gaseous GaMe(NCO)⁺, singlet, cation of: (isocyanato)(methyl)gallium | ωB97X-D3(BJ) | Ga-C distance (center to ligand) 1.899 Å | Ga-N distance 1.718 Å | C-Ga-N angle 180 degrees
isolated neutral In–Xe atom pair, zero of energy at infinitely separated atoms, lowest electronic state obtained | scalar-relativistic ωB97M-V (remark: not checked against measurements) | interaction energy (0.8 Å apart) 759.4 eV | interaction energy (0.9 Å apart) 485.2 eV | interaction energy (1 Å apart) 310.1 eV | interaction energy (1.1 Å apart) 201.1 eV | interaction energy (1.2 Å apart) 133.5 eV | interaction energy (1.3 Å apart) 90.80 eV
YF₃(010) surface, reaction Y* + 3 F* + 2 pyridine(g) → Y vacancy + YF3(py)2(g) (py = pyridine) at a top Y atom (originally bonded to 8 F), 1.66 nm^2 surface supercell | HSE06-D3(BJ)//r²SCAN+rVV10 (remark: not checked against measurements) | overall reaction energy per atom removed 3.46 eV
amorphous gallium zinc oxide with an atomic Ga:Zn ratio of 1:2, O atom (bonded to 2 Ga and 1 Zn; 3.75 Å from the defect) at an O vacancy (charge 0; the missing O was bonded to 1 Ga and 2 Zn; nearest metals Ga at 1.5 Å, Zn at 1.6 Å, Zn at 2.0 Å, Ga at 3.1 Å and Zn at 3.6 Å) | LAK on r²SCAN geometries (remark: such values missed their lab check; a learned potential made the glass) | quadrupole coupling C_Q of ¹⁷O 5.24 MHz